Relaxed structures from a DFT study of these cases:
- a 2-atom In cluster on α-cristobalite SiO2(101) with 2.4 OSiMe3 and 2.4 OH per nm²
- a single In adatom on α-cristobalite SiO2(101) with 2.4 OSiMe3 and 2.4 OH per nm²
- a 3-atom In cluster on α-cristobalite SiO2(101) with 2.4 OSiMe3 and 2.4 OH per nm²
- a 4-atom In cluster on α-cristobalite SiO2(101) with 2.4 OSiMe3 and 2.4 OH per nm²
- a 5-atom In cluster on α-cristobalite SiO2(101) with 2.4 OSiMe3 and 2.4 OH per nm²
- a 6-atom In cluster on α-cristobalite SiO2(101) with 2.4 OSiMe3 and 2.4 OH per nm²

They can include metastable forms and reference structures, such as a clean host or a free molecule. Learned potentials proposed many of the starting structures, and made any amorphous part.

A slab (C12H48InO64Si36, net moment 1 μB), relaxed in r2SCAN+rVV10 with the first 40 atoms held:
161
Lattice="12.8567 0 0 -2.0524 12.6918 0 0 0 30.6" pbc="T T F"
H 7.08 2.814 2
H 3.353 5.987 2
H -0.375 9.16 2
H 8.755 12.333 2
H 1.73 0.184 2.474
H 10.859 3.357 2.474
H 7.132 6.53 2.474
H 3.405 9.703 2.474
O 5.86 1.102 3.332
O 2.133 4.275 3.332
O 11.262 7.448 3.332
O 7.535 10.621 3.332
Si 6.589 2.542 3.355
Si 2.862 5.715 3.355
Si -0.866 8.888 3.355
Si 8.264 12.061 3.355
Si 2.254 0.294 3.843
O 9.266 0.518 3.774
Si 11.383 3.467 3.843
O 5.539 3.691 3.774
Si 7.656 6.64 3.843
O 1.812 6.864 3.774
Si 3.929 9.813 3.843
O 10.942 10.037 3.774
O 0 2.816 3.898
O 9.129 5.989 3.898
O 5.402 9.162 3.898
O 1.675 12.335 3.898
Si 5.232 0.017 4.345
O 2.383 1.84 4.29
Si 1.505 3.19 4.345
O 11.512 5.013 4.29
Si 10.634 6.363 4.345
O 7.785 8.186 4.29
Si 6.907 9.536 4.345
O 4.058 11.358 4.29
O 7.806 2.577 4.414
O 4.078 5.75 4.414
O 0.351 8.923 4.414
O 9.48 12.096 4.414
Si 9.106 1.718 4.838
Si 5.377 4.893 4.847
Si 1.648 8.07 4.837
Si 10.777 11.233 4.849
O 10.405 2.678 4.868
O 6.682 5.845 4.868
O 2.958 9.016 4.866
O -0.775 12.19 4.866
O 5.276 0.649 5.832
O 10.672 7.003 5.828
O 6.948 10.158 5.84
O 1.495 3.812 5.85
O 8.923 1.08 6.305
O 5.184 4.303 6.338
O 1.428 7.49 6.322
O 10.583 10.604 6.323
O 2.069 11.461 7.226
Si 4.803 0.233 7.318
O 0.398 1.965 7.32
O 9.538 5.165 7.283
Si 10.224 6.631 7.33
O 5.86 8.28 7.29
Si 6.498 9.765 7.338
Si 1.071 3.428 7.37
O 3.628 6.945 7.67
O 11.096 0.548 7.781
Si 9.611 1.164 7.763
O 7.346 3.781 7.79
Si 5.837 4.358 7.814
Si 2.14 7.561 7.766
O -0.108 10.046 7.77
Si -1.594 10.685 7.79
O 3.709 1.285 7.864
O 9.137 7.694 7.865
O 5.386 10.805 7.878
O 0.007 4.479 7.996
O 9.705 2.711 8.231
O 6.062 0.274 8.328
Si 12.59 0.882 8.331
O 2.37 3.478 8.331
Si 8.86 4.076 8.255
O 11.498 6.674 8.313
Si 5.09 7.26 8.282
O 2.253 9.077 8.333
Si 1.379 10.44 8.28
O -1.437 12.219 8.257
O 5.917 5.874 8.381
O 7.744 9.845 8.358
O 8.672 0.327 8.766
Si 3.597 2.563 8.849
O 4.954 3.446 8.801
O 1.259 6.681 8.778
O 10.333 9.861 8.823
Si 5.283 12.108 8.833
Si -0.108 5.824 8.887
Si 8.994 8.957 8.872
O 8.941 4.57 9.819
O 5.007 7.844 9.793
O 1.4 11.07 9.777
O -0.215 1.361 9.864
H 4.625 8.718 9.926
H 0.979 11.925 9.913
H 8.389 5.299 10.125
H 11.957 1.982 10.226
H 0.05 8.706 10.331
O 3.362 2.045 10.352
O 8.736 8.425 10.359
O 5.106 11.661 10.368
O -0.332 5.572 10.469
H 7.541 2.044 10.613
H 11.253 8.387 10.847
H 5.865 1.679 10.996
H 4.007 4.979 11.218
H 2.41 6.924 11.226
C -0.562 8.355 11.164
H 9.802 0.196 11.409
C 6.884 1.619 11.38
H 0.961 3.759 11.376
H 7.05 6.075 11.443
H 6.341 9.886 11.371
In 10.294 3.298 11.681
Si -0.015 6.665 11.707
H 5.313 3.936 11.776
Si 5.326 12.555 11.762
Si 3.173 2.719 11.865
Si 8.136 8.237 11.889
C 4.275 4.221 11.958
H -0.435 9.077 11.975
H 0.806 2.168 12.11
C 1.378 3.098 12.137
H 8.673 5.773 12.147
C 1.799 6.73 12.11
H 5.689 8.416 12.088
C 6.518 9.122 12.128
C 7.797 6.429 12.166
C 7.126 12.566 12.25
H 6.96 2.256 12.266
H 2.152 5.811 12.575
H 7.497 11.599 12.587
H 3.218 11.701 12.699
H 1.971 7.548 12.816
H 9.622 9.955 12.85
H 3.201 0.489 12.928
H 4.224 4.691 12.943
C 4.25 11.758 13.049
H 9.328 0.587 13.068
C 3.677 1.452 13.129
H 1.234 3.561 13.117
H 10.835 6.028 13.062
H 10.317 8.355 13.099
C 9.384 8.915 13.091
H 6.506 9.605 13.107
H 4.753 1.297 13.166
C -0.941 6.074 13.209
H 7.34 6.293 13.151
H 4.588 10.741 13.251
H -0.608 5.078 13.509
H 4.259 12.311 13.991
H 3.353 1.776 14.122
H -0.752 6.747 14.051
H 8.97 8.895 14.103

A slab (C12H48InO64Si36, net moment 1 μB), relaxed in r2SCAN+rVV10 with the first 40 atoms held:
161
Lattice="12.8567 0 0 -2.0524 12.6918 0 0 0 30.6" pbc="T T F"
H 7.08 2.814 2
H 3.353 5.987 2
H -0.375 9.16 2
H 8.755 12.333 2
H 1.73 0.184 2.474
H 10.859 3.357 2.474
H 7.132 6.53 2.474
H 3.405 9.703 2.474
O 5.86 1.102 3.332
O 2.133 4.275 3.332
O 11.262 7.448 3.332
O 7.535 10.621 3.332
Si 6.589 2.542 3.355
Si 2.862 5.715 3.355
Si -0.866 8.888 3.355
Si 8.264 12.061 3.355
Si 2.254 0.294 3.843
O 9.266 0.518 3.774
Si 11.383 3.467 3.843
O 5.539 3.691 3.774
Si 7.656 6.64 3.843
O 1.812 6.864 3.774
Si 3.929 9.813 3.843
O 10.942 10.037 3.774
O 0 2.816 3.898
O 9.129 5.989 3.898
O 5.402 9.162 3.898
O 1.675 12.335 3.898
Si 5.232 0.017 4.345
O 2.383 1.84 4.29
Si 1.505 3.19 4.345
O 11.512 5.013 4.29
Si 10.634 6.363 4.345
O 7.785 8.186 4.29
Si 6.907 9.536 4.345
O 4.058 11.358 4.29
O 7.806 2.577 4.414
O 4.078 5.75 4.414
O 0.351 8.923 4.414
O 9.48 12.096 4.414
Si 9.102 1.722 4.835
Si 5.377 4.892 4.849
Si 1.648 8.066 4.838
O 10.411 2.671 4.868
O 6.681 5.847 4.867
O 2.956 9.016 4.866
Si 10.78 11.234 4.852
O -0.777 12.196 4.869
O 5.265 0.639 5.834
O 1.523 3.817 5.842
O 10.672 7.009 5.826
O 6.943 10.164 5.841
O 8.876 1.125 6.311
O 5.192 4.3 6.339
O 1.429 7.455 6.311
O 10.616 10.618 6.341
Si 4.827 0.24 7.339
O 0.476 1.947 7.323
O 9.602 5.116 7.257
Si 10.248 6.597 7.327
O 5.853 8.276 7.265
Si 6.501 9.754 7.34
O 2.1 11.465 7.29
Si 1.124 3.43 7.359
O 11.094 0.595 7.644
O 3.644 6.901 7.652
Si 2.16 7.531 7.747
Si 9.595 1.186 7.75
O 7.382 3.778 7.753
Si 5.876 4.356 7.804
Si -1.595 10.671 7.823
O 3.745 1.308 7.877
O 9.15 7.633 7.896
O -0.09 10.101 7.861
O 5.403 10.787 7.921
O 0.026 4.452 7.962
O 6.12 0.302 8.302
Si 12.55 0.902 8.265
O 9.716 2.702 8.305
O 2.411 3.501 8.325
Si 8.882 4.085 8.277
O 11.538 6.665 8.292
Si 5.102 7.245 8.261
O 2.288 9.052 8.269
O 7.764 9.802 8.344
Si 1.431 10.427 8.345
O 5.958 5.878 8.361
O -1.549 12.202 8.365
O 8.728 0.29 8.759
O 4.995 3.462 8.811
O 1.284 6.662 8.779
O 10.342 9.809 8.839
Si 5.309 12.116 8.846
Si 3.635 2.583 8.861
Si -0.08 5.798 8.861
Si 8.991 8.905 8.889
O 12.478 1.412 9.813
O 8.928 4.651 9.795
O 5.018 7.837 9.771
H 4.608 8.699 9.9
O 1.55 10.976 9.853
H 12.058 2.252 10.023
H 8.38 5.408 10.022
H 0.784 11.394 10.314
O 3.365 2.099 10.364
O -0.313 5.442 10.412
O 8.726 8.395 10.382
O 5.114 11.724 10.389
H -0.054 8.55 10.567
H 7.502 2.158 10.655
H 5.812 1.733 10.937
H 11.097 8.215 10.901
H 6.764 6.101 11.173
H 3.815 5.041 11.253
C -0.752 8.145 11.306
H 6.38 9.937 11.276
H 9.732 0.485 11.432
C 6.813 1.699 11.369
H 0.864 3.638 11.401
In -1.695 11.774 11.361
H 2.172 6.871 11.648
H 5.185 4.07 11.787
Si -0.25 6.412 11.77
Si 5.3 12.652 11.768
Si 3.137 2.726 11.883
Si 8.003 8.139 11.855
C 4.135 4.297 11.987
H 8.269 5.634 12.018
C 7.457 6.362 11.98
H 0.798 2.014 12.095
C 1.312 2.978 12.145
H 5.602 8.614 12.14
C 6.508 9.219 12.085
H -0.692 8.79 12.189
C 9.148 0.054 12.251
H 6.823 2.322 12.267
C 1.485 6.533 12.428
H 7.55 11.788 12.499
H 10.456 5.528 12.607
H 3.22 11.731 12.697
H 1.862 5.595 12.83
H 3.276 0.507 12.936
H 6.891 6.251 12.909
H 4.074 4.759 12.975
C 11.474 5.591 12.996
H 6.598 9.779 13.017
H 9.266 0.713 13.116
H 1.121 3.398 13.136
H 9.533 9.586 13.136
C 4.246 11.828 13.057
H 4.781 1.391 13.195
C 3.699 1.492 13.151
H 11.816 4.57 13.182
H 1.51 7.277 13.229
H 10.115 7.915 13.176
C 9.224 8.537 13.2
H 4.618 10.825 13.269
H 11.445 6.115 13.953
H 4.228 12.386 13.995
H 3.349 1.797 14.141
H 8.739 8.394 14.17

A slab (C12H48InO64Si36, net moment 1 μB), relaxed in PBEsol with the first 40 atoms held:
161
Lattice="12.8567 0 0 -2.0524 12.6918 0 0 0 30.6" pbc="T T F"
H 7.08 2.814 2
H 3.353 5.987 2
H -0.375 9.16 2
H 8.755 12.333 2
H 1.73 0.184 2.474
H 10.859 3.357 2.474
H 7.132 6.53 2.474
H 3.405 9.703 2.474
O 5.86 1.102 3.332
O 2.133 4.275 3.332
O 11.262 7.448 3.332
O 7.535 10.621 3.332
Si 6.589 2.542 3.355
Si 2.862 5.715 3.355
Si -0.866 8.888 3.355
Si 8.264 12.061 3.355
Si 2.254 0.294 3.843
O 9.266 0.518 3.774
Si 11.383 3.467 3.843
O 5.539 3.691 3.774
Si 7.656 6.64 3.843
O 1.812 6.864 3.774
Si 3.929 9.813 3.843
O 10.942 10.037 3.774
O 0 2.816 3.898
O 9.129 5.989 3.898
O 5.402 9.162 3.898
O 1.675 12.335 3.898
Si 5.232 0.017 4.345
O 2.383 1.84 4.29
Si 1.505 3.19 4.345
O 11.512 5.013 4.29
Si 10.634 6.363 4.345
O 7.785 8.186 4.29
Si 6.907 9.536 4.345
O 4.058 11.358 4.29
O 7.806 2.577 4.414
O 4.078 5.75 4.414
O 0.351 8.923 4.414
O 9.48 12.096 4.414
Si 1.65 8.069 4.847
Si 9.108 1.717 4.851
O 10.412 2.679 4.884
Si 5.38 4.891 4.861
O 6.688 5.846 4.883
O 2.964 9.016 4.882
Si 10.78 11.233 4.86
O -0.769 12.192 4.881
O 5.288 0.645 5.846
O 10.68 6.986 5.845
O 1.495 3.804 5.863
O 6.954 10.154 5.851
O 8.91 1.091 6.329
O 1.408 7.497 6.339
O 10.579 10.604 6.34
O 5.188 4.309 6.365
O 2.087 11.443 7.232
Si 4.827 0.217 7.341
O 9.573 5.136 7.333
O 5.896 8.25 7.304
O 0.41 1.948 7.353
Si 1.085 3.415 7.394
Si 10.25 6.611 7.36
Si 6.524 9.744 7.36
O 3.634 6.945 7.638
O 11.099 0.534 7.776
Si 9.609 1.155 7.792
O 7.354 3.793 7.829
Si 2.145 7.561 7.778
O -0.096 10.035 7.771
Si -1.585 10.679 7.809
O 3.727 1.263 7.907
Si 5.837 4.362 7.853
O 9.15 7.665 7.903
O 5.396 10.768 7.919
O 0.017 4.463 8.037
O 9.703 2.692 8.309
Si 8.868 4.07 8.322
Si 5.079 7.265 8.303
Si 1.387 10.439 8.303
O -1.426 12.211 8.301
O 6.082 0.248 8.367
Si 12.583 0.872 8.367
O 2.392 3.473 8.353
O 11.526 6.672 8.353
O 2.264 9.071 8.376
O 7.776 9.835 8.382
O 5.897 5.873 8.452
O 8.693 0.297 8.809
O 1.292 6.665 8.813
Si 3.608 2.548 8.895
O 4.971 3.433 8.852
Si -0.082 5.811 8.934
Si 9.02 8.936 8.91
O 10.365 9.841 8.859
Si 5.303 12.074 8.883
O 4.937 7.88 9.804
O 1.397 11.077 9.802
O 12.601 1.333 9.913
O 8.944 4.558 9.895
H 4.571 8.778 9.882
H 0.999 11.96 9.907
H 8.49 5.374 10.173
H 11.898 1.968 10.257
O 3.354 2.025 10.398
O 8.771 8.407 10.405
H 0.217 8.723 10.413
O 5.131 11.612 10.423
O -0.295 5.559 10.53
H 7.585 2.014 10.86
H 11.403 8.413 10.931
H 2.536 6.779 11.144
H 5.878 1.625 11.157
C -0.402 8.36 11.247
H 9.831 0.109 11.54
H 0.989 3.779 11.491
C 6.893 1.534 11.573
H 4.136 4.785 11.647
H 6.374 9.854 11.646
In 10.418 3.339 11.734
Si 0.123 6.653 11.76
H 7.429 5.972 11.921
H 5.834 8.184 11.911
Si 5.341 12.455 11.861
Si 3.105 2.533 11.975
Si 8.293 8.297 11.994
H 0.685 2.127 12.069
C 1.959 6.639 12.069
H -0.258 9.071 12.078
C 1.324 3.014 12.208
H 5.322 3.603 12.249
H 9.196 5.942 12.236
C 6.567 8.94 12.227
C 4.277 3.939 12.338
C 8.257 6.488 12.439
C 7.136 12.467 12.374
H 6.941 2.104 12.516
H 2.288 5.706 12.55
H 2.21 7.472 12.747
H 9.623 10.277 12.694
H 3.238 11.486 12.742
H 7.504 11.49 12.721
H 2.889 0.191 12.757
H 4.521 0.818 13.11
C 3.454 1.079 13.083
H 10.488 8.774 13.084
C 9.495 9.245 13.058
C 4.272 11.577 13.108
H 9.316 0.493 13.204
H 1.178 3.4 13.231
C -0.728 6.111 13.327
H 11.031 6.166 13.288
H 6.403 9.162 13.294
H 4.656 10.56 13.284
H 4.128 4.315 13.364
H 8.062 6.365 13.518
H -0.453 5.079 13.605
H 3.138 1.312 14.113
H -0.39 6.771 14.144
H 9.116 9.296 14.092
H 4.253 12.106 14.074

A slab (C12H48InO64Si36, net moment 1 μB), relaxed in rev-vdW-DF2 with the first 40 atoms held:
161
Lattice="12.8567 0 0 -2.0524 12.6918 0 0 0 30.6" pbc="T T F"
H 7.08 2.814 2
H 3.353 5.987 2
H -0.375 9.16 2
H 8.755 12.333 2
H 1.73 0.184 2.474
H 10.859 3.357 2.474
H 7.132 6.53 2.474
H 3.405 9.703 2.474
O 5.86 1.102 3.332
O 2.133 4.275 3.332
O 11.262 7.448 3.332
O 7.535 10.621 3.332
Si 6.589 2.542 3.355
Si 2.862 5.715 3.355
Si -0.866 8.888 3.355
Si 8.264 12.061 3.355
Si 2.254 0.294 3.843
O 9.266 0.518 3.774
Si 11.383 3.467 3.843
O 5.539 3.691 3.774
Si 7.656 6.64 3.843
O 1.812 6.864 3.774
Si 3.929 9.813 3.843
O 10.942 10.037 3.774
O 0 2.816 3.898
O 9.129 5.989 3.898
O 5.402 9.162 3.898
O 1.675 12.335 3.898
Si 5.232 0.017 4.345
O 2.383 1.84 4.29
Si 1.505 3.19 4.345
O 11.512 5.013 4.29
Si 10.634 6.363 4.345
O 7.785 8.186 4.29
Si 6.907 9.536 4.345
O 4.058 11.358 4.29
O 7.806 2.577 4.414
O 4.078 5.75 4.414
O 0.351 8.923 4.414
O 9.48 12.096 4.414
Si 9.107 1.714 4.856
O 10.413 2.678 4.894
Si 5.378 4.889 4.865
O 6.69 5.846 4.893
Si 1.649 8.066 4.853
O 2.965 9.016 4.892
Si 10.778 11.229 4.868
O -0.768 12.191 4.891
O 5.282 0.653 5.844
O 10.68 7.005 5.841
O 1.49 3.816 5.865
O 6.954 10.164 5.852
O 8.907 1.069 6.33
O 1.406 7.476 6.341
O 10.577 10.586 6.346
O 5.174 4.288 6.362
O 2.047 11.459 7.236
Si 4.788 0.239 7.335
O 0.381 1.959 7.344
O 9.526 5.156 7.295
Si 10.21 6.634 7.348
O 5.844 8.272 7.293
Si 1.053 3.434 7.394
Si 6.481 9.767 7.353
O 3.622 6.896 7.671
O 11.09 0.503 7.805
Si 9.605 1.149 7.795
O 7.347 3.738 7.818
Si 5.838 4.344 7.846
Si 2.138 7.544 7.786
O -0.109 10.002 7.816
Si -1.597 10.665 7.825
O 3.678 1.298 7.867
O 9.103 7.699 7.868
O 5.35 10.811 7.879
O -0.03 4.482 8.025
O 9.732 2.702 8.274
Si 8.863 4.064 8.293
Si 5.082 7.246 8.3
Si 1.385 10.428 8.314
O -1.412 12.208 8.29
O 6.033 0.286 8.378
Si 12.586 0.865 8.367
O 2.347 3.499 8.381
O 5.941 5.87 8.415
O 11.47 6.691 8.368
O 2.286 9.069 8.355
O 7.712 9.855 8.408
O 8.658 0.325 8.818
O 1.251 6.683 8.823
Si 3.576 2.563 8.887
O 4.945 3.448 8.855
Si -0.129 5.828 8.938
Si 8.967 8.947 8.912
O 10.316 9.858 8.874
Si 5.26 12.1 8.871
O 4.966 7.841 9.816
O 1.423 11.057 9.823
O 12.63 1.334 9.916
O 8.937 4.571 9.863
H 4.543 8.71 9.928
H 1.002 11.924 9.962
H 8.419 5.348 10.14
H 11.93 1.957 10.271
O 3.344 2.016 10.393
O 8.713 8.38 10.397
H 0.091 8.753 10.392
O 5.086 11.623 10.409
O -0.337 5.581 10.536
H 7.607 2.029 10.755
H 11.281 8.42 10.898
H 5.899 1.67 11.053
H 2.458 6.882 11.212
C -0.529 8.393 11.224
H 4.046 4.939 11.334
H 0.959 3.768 11.431
H 9.82 0.071 11.472
C 6.907 1.585 11.483
H 6.271 9.816 11.476
H 7.155 5.984 11.662
In 10.349 3.271 11.798
Si 0.026 6.698 11.767
Si 5.321 12.498 11.83
Si 3.156 2.672 11.93
H 5.336 3.86 11.904
Si 8.15 8.231 11.961
H -0.407 9.116 12.047
C 4.291 4.158 12.069
C 1.86 6.757 12.125
H 5.683 8.261 12.09
H 0.766 2.165 12.169
C 1.36 3.091 12.197
C 6.473 9.015 12.197
H 8.843 5.8 12.261
C 7.929 6.412 12.324
C 7.13 12.471 12.323
H 6.951 2.193 12.401
H 2.211 5.86 12.649
H 7.473 11.493 12.682
H 3.194 11.614 12.747
H 2.062 7.625 12.774
H 9.593 10.072 12.805
H 3.135 0.398 12.926
H 9.349 0.506 13.137
H 4.223 4.61 13.071
C 9.383 9.036 13.115
C 4.229 11.686 13.11
H 4.696 1.194 13.241
C 3.615 1.358 13.174
H 1.228 3.559 13.186
H 10.904 6.085 13.203
H 10.338 8.499 13.158
H 6.412 9.435 13.212
C -0.861 6.136 13.315
H 4.579 10.669 13.33
H 7.547 6.29 13.351
H -0.512 5.146 13.644
H -0.643 6.846 14.129
H 8.966 9.068 14.135
H 4.224 12.254 14.053
H 3.257 1.657 14.172

A slab (C12H48In2O64Si36), relaxed in r2SCAN+rVV10 with the first 40 atoms held:
162
Lattice="12.8567 0 0 -2.0524 12.6918 0 0 0 30.6" pbc="T T F"
H 7.08 2.814 2
H 3.353 5.987 2
H -0.375 9.16 2
H 8.755 12.333 2
H 1.73 0.184 2.474
H 10.859 3.357 2.474
H 7.132 6.53 2.474
H 3.405 9.703 2.474
O 5.86 1.102 3.332
O 2.133 4.275 3.332
O 11.262 7.448 3.332
O 7.535 10.621 3.332
Si 6.589 2.542 3.355
Si 2.862 5.715 3.355
Si -0.866 8.888 3.355
Si 8.264 12.061 3.355
Si 2.254 0.294 3.843
O 9.266 0.518 3.774
Si 11.383 3.467 3.843
O 5.539 3.691 3.774
Si 7.656 6.64 3.843
O 1.812 6.864 3.774
Si 3.929 9.813 3.843
O 10.942 10.037 3.774
O 0 2.816 3.898
O 9.129 5.989 3.898
O 5.402 9.162 3.898
O 1.675 12.335 3.898
Si 5.232 0.017 4.345
O 2.383 1.84 4.29
Si 1.505 3.19 4.345
O 11.512 5.013 4.29
Si 10.634 6.363 4.345
O 7.785 8.186 4.29
Si 6.907 9.536 4.345
O 4.058 11.358 4.29
O 7.806 2.577 4.414
O 4.078 5.75 4.414
O 0.351 8.923 4.414
O 9.48 12.096 4.414
Si 9.104 1.724 4.834
Si 5.376 4.891 4.847
Si 1.65 8.065 4.841
O 10.411 2.671 4.866
O 6.681 5.844 4.865
O 2.953 9.02 4.867
Si 10.776 11.237 4.851
O -0.772 12.187 4.867
O 5.285 0.652 5.828
O 1.547 3.808 5.842
O 10.682 6.993 5.834
O 6.91 10.139 5.856
O 8.88 1.13 6.309
O 5.178 4.28 6.328
O 1.449 7.456 6.319
O 10.562 10.654 6.342
O 9.531 5.109 7.217
O 2.073 11.467 7.224
Si 4.814 0.239 7.31
O 0.45 1.915 7.267
Si 1.098 3.394 7.336
Si 10.208 6.575 7.32
O 5.809 8.271 7.314
Si 6.469 9.743 7.366
O 11.075 0.58 7.676
Si 9.587 1.194 7.754
O 3.707 1.284 7.841
O 7.344 3.732 7.772
Si 5.848 4.34 7.798
O 3.608 6.923 7.78
Si 2.118 7.526 7.786
O -0.145 10.116 7.775
Si -1.651 10.7 7.824
O -0.007 4.432 7.893
O 9.119 7.631 7.864
O 5.389 10.796 7.956
Si 1.362 10.437 8.241
O 6.059 0.273 8.328
Si 12.537 0.913 8.282
O 9.705 2.714 8.305
Si 8.845 4.082 8.265
O 5.949 5.86 8.333
O 11.463 6.595 8.335
Si 5.095 7.241 8.345
O 2.183 9.059 8.305
O 2.352 3.454 8.352
O 7.741 9.792 8.362
O -1.553 12.216 8.392
O 8.684 0.32 8.748
Si 3.602 2.552 8.841
O 4.944 3.449 8.795
Si -0.123 5.736 8.845
O 1.206 6.652 8.782
O 10.323 9.794 8.821
Si 8.978 8.89 8.876
Si 5.284 12.127 8.867
O 12.468 1.536 9.776
O 8.898 4.685 9.77
O 1.406 11.051 9.768
H 12.089 2.412 9.891
O 5.126 7.787 9.854
H 1.072 11.948 9.891
H 8.326 5.429 9.983
O 3.368 1.985 10.328
H 4.389 8.298 10.273
O -0.305 5.274 10.376
O 8.758 8.353 10.367
O 5.105 11.845 10.444
H 7.527 2.319 10.478
H -0.007 8.304 10.723
H 11.105 8.059 10.852
H 5.933 1.839 11.05
H 6.632 6.226 11.074
H 3.581 4.955 11.203
H 6.147 9.675 11.207
H 9.887 1.149 11.263
C 6.99 1.868 11.316
H 7.948 12.09 11.283
C -0.803 7.913 11.367
H 0.807 3.365 11.534
Si 7.658 0.166 11.684
H 5.056 4.129 11.706
In 2.645 9.637 11.705
C 9.524 0.252 11.769
Si -0.416 6.137 11.797
Si 8.017 8.146 11.837
Si 3.139 2.598 11.863
C 3.993 4.25 11.931
C 7.285 6.432 11.925
H 0.871 1.679 12.048
H 8.035 5.645 12.022
H 2.005 6.582 12.071
C 6.721 9.439 12.101
H 7.113 2.537 12.172
C 1.316 2.666 12.198
H 10.208 5.193 12.245
H -0.832 8.515 12.28
H 7.185 10.352 12.474
H 3.893 0.373 12.623
C 1.205 6.19 12.707
H 9.879 0.286 12.802
C 11.156 5.227 12.783
H 6.651 6.373 12.815
H 11.494 4.195 12.915
H 3.909 4.713 12.918
H 6.015 9.089 12.86
C 3.912 1.385 13.051
H 1.523 5.222 13.09
H 9.768 9.336 13.122
In 0.124 11.017 13.101
H 1.123 2.962 13.233
H 10.023 7.588 13.228
C 9.265 8.368 13.2
H 3.802 12.001 13.17
H 4.957 1.604 13.267
C 4.878 12.176 13.258
H 5.35 11.236 13.544
H 1.101 6.868 13.561
H 10.986 5.649 13.775
H 3.364 1.365 13.997
H 7.075 0.193 14.079
H 8.736 8.352 14.158

A slab (C12H48In2O64Si36, net moment 2 μB), relaxed in r2SCAN+rVV10 with the first 40 atoms held:
162
Lattice="12.8567 0 0 -2.0524 12.6918 0 0 0 30.6" pbc="T T F"
H 7.08 2.814 2
H 3.353 5.987 2
H -0.375 9.16 2
H 8.755 12.333 2
H 1.73 0.184 2.474
H 10.859 3.357 2.474
H 7.132 6.53 2.474
H 3.405 9.703 2.474
O 5.86 1.102 3.332
O 2.133 4.275 3.332
O 11.262 7.448 3.332
O 7.535 10.621 3.332
Si 6.589 2.542 3.355
Si 2.862 5.715 3.355
Si -0.866 8.888 3.355
Si 8.264 12.061 3.355
Si 2.254 0.294 3.843
O 9.266 0.518 3.774
Si 11.383 3.467 3.843
O 5.539 3.691 3.774
Si 7.656 6.64 3.843
O 1.812 6.864 3.774
Si 3.929 9.813 3.843
O 10.942 10.037 3.774
O 0 2.816 3.898
O 9.129 5.989 3.898
O 5.402 9.162 3.898
O 1.675 12.335 3.898
Si 5.232 0.017 4.345
O 2.383 1.84 4.29
Si 1.505 3.19 4.345
O 11.512 5.013 4.29
Si 10.634 6.363 4.345
O 7.785 8.186 4.29
Si 6.907 9.536 4.345
O 4.058 11.358 4.29
O 7.806 2.577 4.414
O 4.078 5.75 4.414
O 0.351 8.923 4.414
O 9.48 12.096 4.414
Si 9.103 1.723 4.833
Si 5.378 4.891 4.849
Si 1.647 8.066 4.839
O 10.411 2.671 4.868
O 6.681 5.847 4.867
O 2.955 9.015 4.868
Si 10.779 11.235 4.855
O -0.775 12.193 4.867
O 5.271 0.638 5.835
O 1.537 3.812 5.843
O 10.674 7.007 5.828
O 6.928 10.159 5.846
O 8.874 1.12 6.305
O 5.199 4.294 6.339
O 1.421 7.457 6.313
O 10.605 10.629 6.345
O 9.601 5.093 7.227
Si 4.836 0.225 7.333
O 0.49 1.915 7.296
Si 10.243 6.576 7.323
O 5.84 8.266 7.266
Si 6.495 9.741 7.347
O 2.11 11.448 7.282
Si 1.126 3.4 7.351
O 11.105 0.572 7.618
Si 9.613 1.171 7.734
O 3.629 6.891 7.657
O 7.383 3.773 7.775
Si 5.874 4.346 7.808
Si 2.143 7.513 7.754
O -0.096 10.099 7.832
Si -1.606 10.676 7.83
O 3.743 1.278 7.879
O 0.022 4.424 7.944
O 9.136 7.596 7.902
O 5.403 10.766 7.96
O 6.123 0.288 8.303
Si 12.552 0.894 8.268
O 9.728 2.687 8.292
O 2.405 3.472 8.334
Si 8.895 4.071 8.266
O 11.526 6.631 8.3
Si 5.088 7.236 8.263
O 2.268 9.032 8.293
O 7.765 9.778 8.343
Si 1.419 10.41 8.318
O 5.942 5.868 8.368
O -1.538 12.2 8.378
O 8.743 0.277 8.742
O 4.991 3.442 8.805
O 1.268 6.637 8.781
O 10.349 9.769 8.819
Si 3.635 2.558 8.858
Si -0.088 5.759 8.854
Si 8.994 8.88 8.883
Si 5.32 12.116 8.856
O 12.425 1.494 9.772
O 8.977 4.653 9.778
O 5.004 7.832 9.771
O 1.524 10.933 9.846
H 12.017 2.36 9.878
H 4.571 8.682 9.901
H 8.401 5.383 10.022
H 0.949 11.633 10.182
O 3.384 2.053 10.362
O -0.316 5.367 10.396
O 8.736 8.384 10.386
O 5.135 11.787 10.416
H 7.615 2.254 10.592
H -0.092 8.493 10.817
H 5.939 1.824 10.939
H 6.675 6.103 10.912
H 11.04 8.087 10.879
H 9.885 0.53 11.234
H 3.674 5.046 11.17
H 6.356 9.914 11.169
C 6.954 1.801 11.336
H 0.824 3.532 11.425
C -0.871 8.005 11.413
Si 7.51 0.066 11.741
H 5.102 4.156 11.697
Si -0.37 6.249 11.807
C 7.264 6.333 11.804
Si 7.92 8.079 11.8
Si 3.131 2.716 11.866
C 4.046 4.337 11.914
H 2.041 6.776 11.897
In -1.76 11.466 11.879
H 0.839 1.866 11.989
H 8.033 5.572 11.951
C 6.516 9.273 12.035
C 9.339 0.124 12.089
C 1.297 2.849 12.131
H 6.99 2.438 12.225
H 5.583 8.743 12.232
H 7.716 11.84 12.32
H 10.303 5.274 12.423
H -0.982 8.552 12.359
H 6.574 6.243 12.647
C 1.307 6.369 12.598
H 3.409 0.538 12.946
H 9.529 0.78 12.944
H 3.982 4.818 12.892
C 11.288 5.331 12.89
H 6.722 9.918 12.891
H 3.453 11.892 12.857
H 11.643 4.306 13.024
H 1.68 5.416 12.966
C 3.79 1.546 13.149
H 1.069 3.183 13.146
C 4.498 12.019 13.149
H 4.876 1.496 13.171
H 9.911 7.571 13.225
C 9.082 8.275 13.238
H 9.494 9.288 13.293
In 0.696 10.503 13.337
H 1.254 7.058 13.447
H 4.878 11.033 13.416
H 11.181 5.779 13.88
H 4.526 12.646 14.043
H 3.44 1.839 14.143
H 8.519 8.107 14.161
